First-principles data

## C15 ThOs2, Os-site Pt, 1 in 16
r2SCAN results
lattice constant a: 7.702 Å
mean distance from the doped site to its 6 nearest neighbours: 2.767 Å
change in volume per atom: 0.241 %

## HfGeO4 (hafnium germanate) (I41/amd, No. 141)
HSE06 results
mean electron mass: 0.47 m_e

## La2AuCu2 (P4/mbm, No. 127), neutral vacant Au site, 30-atom cell
PBEsol results
density of states within about 0.4 eV of the Fermi level: 0.803 states/eV per atom

## CoNiCu6 (R3m, No. 160), (11-20) surface, 6.2 Å film
PBEsol results
density of states within about 0.2 eV of the Fermi level: 0.609 states/eV per atom
largest spin moment on one atom: 1.887 μB

## Y5Sn3 (P63/mcm, No. 193)
r2SCAN results
density of states within about 0.4 eV of the Fermi level: 0.583 states/eV per atom

## ordered In0.25Al0.125Ga0.625P0.75Sb0.25 (Pm, No. 6)
PET-OMAD-S (machine-learned potential) results
bulk modulus: 65 GPa

## Ti2IrAl3 (P63/mmc, No. 194), neutral Ir antisite on the Ti site, 36-atom cell
PBEsol results
density of states within about 0.4 eV of the Fermi level: 0.836 states/eV per atom
net spin moment of the cell: 0.000 μB
largest spin moment on one atom: 0.000 μB

## SnTe (tin telluride) (Pnma, No. 62), Sn-site Ge, 1 in 16
LDA results
remark: doubtful: it includes the strain energy of another functional's geometry
substitution energy: 0.4 eV

## LiO2Cl (P42/ncm, No. 138), sheet, 2 layers
rev-vdW-DF2 results
ionization energy: 5.0 eV

## KTaO3 (potassium tantalate) (R-3, No. 148), neutral vacant K site, 40-atom cell
N12 results
net spin moment of the cell: 0.958 μB
largest spin moment on one atom: 0.079 μB

## ordered Rb0.5K0.5Br0.5I0.5 (P4/mmm, No. 123), (110) surface, 10.4 Å film
PBEsol results
ionization energy: 5.8 eV

## GaS (C2/m), neutral S vacancy (site 3 of 3), 36-atom cell, S-rich
PET-OMat-S+D3(BJ) (machine-learned potential) results
defect formation energy: 2.8 eV

## InAlP2 (Pmm2), neutral P vacancy (site 3 of 6), 24-atom cell, from the pure elements
MACE-MPA-0 (machine-learned potential) results
defect formation energy: 2.7 eV

## Y2Cu3InGa4 (P-4m2), neutral In-on-Y antisite, 30-atom cell
r2SCAN+SOC results
density of states within about 0.4 eV of the Fermi level: 0.343 states/eV per atom

## TiVCSi (Pmm2), neutral V-on-Ti antisite (12-fold site), 32-atom cell
PBEsol results
density of states within about 0.4 eV of the Fermi level: 0.646 states/eV per atom

## Ca3AuSn3Ge2 (P-62m, No. 189), (10-10) surface, 19.6 Å film
HSE06 results
density of states within about 0.2 eV of the Fermi level: 0.309 states/eV per atom

## ordered PbS0.25Se0.5Te0.25 (Cmmm, No. 65)
r2SCAN results
lattice constant a: 8.777 Å
lattice constant b: 12.43 Å
lattice constant c: 4.397 Å

## MnCoPtAl (F-43m, No. 216)
SevenNet-0 (machine-learned potential) results
bulk modulus: 182 GPa

## TaSiTe (P4/nmm, No. 129), Te-site Se, 1 in 8
TPSS results
remark: doubtful: it includes the strain energy of another functional's geometry
substitution energy: -0.6 eV

## D022 niobium trialuminide, Al-site Fe (site 2 of 2), 1 in 27
MACE-MPA-0 (machine-learned potential) results
substitution energy: 1.0 eV

## PdAgS4 (P2/c, No. 13), (010) surface, 11.6 Å film
N12 results
work function: 5.0 eV

## ScAu2Al (Fm-3m), (110) surface, 11.5 Å film
PBEsol results
density of states within about 0.2 eV of the Fermi level: 0.499 states/eV per atom

## hexagonal lanthanum oxide
HSE06 results
computed band gap: 5.3 eV
experimental value: band gap 5.8 eV (hexagonal)

## Zr3FeCu (C2/m, No. 12)
HSE06 results
density of states within about 0.2 eV of the Fermi level: 0.674 states/eV per atom

## BaRhIn2 (Cmcm, No. 63), (001) surface, 8.0 Å film
PBEsol results
work function: 3.7 eV

## HgZn2SSe2 (Imm2, No. 44), (010) surface, 8.1 Å film
MS1 results
computed smallest direct gap: 1.291 eV

## ordered Mg0.25Zn0.75S (P3m1, No. 156), S-site Bi (site 8 of 8), 4.17% Bi
r2SCAN results
net spin moment of the cell: 1 μB
largest spin moment on one atom: 0.233 μB

## YZnRhGe2 (I-4m2), (100) surface, 4.0 Å film
HSE12s results
computed band gap: 0.0 eV

## MgLaNiAl, (110) film, about 8 Å thick (on the ordered crystal's own axes), with Tl for the outermost Al
WC results
work function: 3.7 eV

## ilmenite cadmium metastannate, Sn-site Be, 1 in 8
PBEsol+SOC results
net spin moment of the cell: 1.998 μB
largest spin moment on one atom: 0.405 μB
largest orbital moment on one atom, in size: 0.002 μB

## Pd2In3 (P-3m1), Nb substituting for Pd, 5.56% Nb
r2SCAN-L results
density of states within about 0.4 eV of the Fermi level: 0.349 states/eV per atom

## Sr3RhIn3Sn2 (P-62m), (10-10) surface, 6.7 Å film
HSE06 results
computed band gap: 0.0 eV